HSE06+SOC predicts that holes in AgCuHgSiSe4 [I-4] has a Seebeck coefficient (1e+18 cm⁻³ doping, 300 K) of 518 μV/K, a Seebeck coefficient (1e+19 cm⁻³ doping, 300 K) of 326 μV/K, a Seebeck coefficient (1e+20 cm⁻³ doping, 300 K) of 162 μV/K and a Seebeck coefficient (1e+21 cm⁻³ doping, 300 K) of 78 μV/K.
HSE06+SOC gives conduction-band electrons in MgBeTe$_2$ [I$\bar{4}$2d] a Seebeck coefficient (1e+18 cm⁻³ doping, 300 K) of -369 μV/K, a Seebeck coefficient (1e+19 cm⁻³ doping, 300 K) of -182 μV/K and a Seebeck coefficient (1e+20 cm⁻³ doping, 300 K) of -56 μV/K.
HSE06+SOC predicts that conduction-band electrons in half-Heusler ThRhSb has a Seebeck coefficient (1e+18 cm⁻³ doping, 300 K) of -532 μV/K, a Seebeck coefficient (1e+19 cm⁻³ doping, 300 K) of -336 μV/K, a Seebeck coefficient (1e+20 cm⁻³ doping, 300 K) of -156 μV/K and a Seebeck coefficient (1e+21 cm⁻³ doping, 300 K) of -49 μV/K.
HSE06+SOC predicts that holes in Sr2MgGe2O7 [P-421m] (remark: The holes are so heavy that they may hop rather than move in bands, which the calculation assumes) has a Seebeck coefficient (1e+18 cm⁻³ doping, 300 K) of 826 μV/K, a Seebeck coefficient (1e+19 cm⁻³ doping, 300 K) of 628 μV/K, a Seebeck coefficient (1e+20 cm⁻³ doping, 300 K) of 430 μV/K and a Seebeck coefficient (1e+21 cm⁻³ doping, 300 K) of 236 μV/K.
HSE06+SOC gives mobile holes (h⁺) in CuGaCOCl$_4$ [P$\bar{1}$] (remark: The holes are so heavy that they may hop rather than move in bands, which the calculation assumes) a Seebeck coefficient (1e+18 cm⁻³ doping, 300 K) of 755 μV/K, a Seebeck coefficient (1e+19 cm⁻³ doping, 300 K) of 557 μV/K, a Seebeck coefficient (1e+20 cm⁻³ doping, 300 K) of 358 μV/K and a Seebeck coefficient (1e+21 cm⁻³ doping, 300 K) of 156 μV/K.
r2SCAN+SOC predicts that mobile holes (h⁺) in TlCuZrS$_3$ [Cmcm] (remark: The undoped crystal's own electrons and holes change the coefficient by 10 μV/K or more up to 10¹⁹ per cm³ at 900 K, and the second set's often at heavier doping and lower temperature too. Those values hang on the gap, and on giving electrons and holes the same relaxation time. r2SCAN usually makes a gap too narrow. HSE06 gives these bands a gap of 1.54 eV) has a Seebeck coefficient (1e+18 cm⁻³ doping, 300 K) of 543 μV/K, a Seebeck coefficient (1e+19 cm⁻³ doping, 300 K) of 345 μV/K, a Seebeck coefficient (1e+20 cm⁻³ doping, 300 K) of 151 μV/K and a Seebeck coefficient (1e+21 cm⁻³ doping, 300 K) of 37 μV/K.
HSE06+SOC predicts that electrons in pyrite-type MgSe2 [Pa-3] has a Seebeck coefficient (1e+18 cm⁻³ doping, 300 K) of -614 μV/K, a Seebeck coefficient (1e+19 cm⁻³ doping, 300 K) of -417 μV/K, a Seebeck coefficient (1e+20 cm⁻³ doping, 300 K) of -226 μV/K and a Seebeck coefficient (1e+21 cm⁻³ doping, 300 K) of -83 μV/K.
r2SCAN+SOC gives holes in BiWSbO6 [C2] a Seebeck coefficient (1e+18 cm⁻³ doping, 300 K) of 658 μV/K, a Seebeck coefficient (1e+19 cm⁻³ doping, 300 K) of 460 μV/K, a Seebeck coefficient (1e+20 cm⁻³ doping, 300 K) of 265 μV/K and a Seebeck coefficient (1e+21 cm⁻³ doping, 300 K) of 86 μV/K.
r2SCAN+SOC gives conduction-band electrons in Cd$_5$Te$_4$S [R3m] (remark: The undoped crystal's own electrons and holes change the coefficient by 10 μV/K or more up to 10¹⁸ per cm³ at 900 K, and the second set's often at heavier doping and lower temperature too. Those values hang on the gap, and on giving electrons and holes the same relaxation time. r2SCAN usually makes a gap too narrow. HSE06 gives these bands a gap of 0.84 eV) a Seebeck coefficient (1e+18 cm⁻³ doping, 300 K) of -219 μV/K, a Seebeck coefficient (1e+19 cm⁻³ doping, 300 K) of -79 μV/K and a Seebeck coefficient (1e+20 cm⁻³ doping, 300 K) of -23 μV/K.
HSE06+SOC gives conduction-band electrons in SbAsSe$_3$ [P2$_1$/m] a Seebeck coefficient (1e+18 cm⁻³ doping, 300 K) of -349 μV/K, a Seebeck coefficient (1e+19 cm⁻³ doping, 300 K) of -167 μV/K, a Seebeck coefficient (1e+20 cm⁻³ doping, 300 K) of -93 μV/K and a Seebeck coefficient (1e+21 cm⁻³ doping, 300 K) of -54 μV/K.
r2SCAN+SOC gives holes in Ba2P7Br [P21/m] a Seebeck coefficient (1e+18 cm⁻³ doping, 300 K) of 555 μV/K, a Seebeck coefficient (1e+19 cm⁻³ doping, 300 K) of 358 μV/K, a Seebeck coefficient (1e+20 cm⁻³ doping, 300 K) of 172 μV/K and a Seebeck coefficient (1e+21 cm⁻³ doping, 300 K) of 47 μV/K.
HSE06+SOC predicts that mobile holes (h⁺) in TeO$_2$ [Fdd2] has a Seebeck coefficient (1e+18 cm⁻³ doping, 300 K) of 725 μV/K, a Seebeck coefficient (1e+19 cm⁻³ doping, 300 K) of 527 μV/K, a Seebeck coefficient (1e+20 cm⁻³ doping, 300 K) of 332 μV/K and a Seebeck coefficient (1e+21 cm⁻³ doping, 300 K) of 152 μV/K.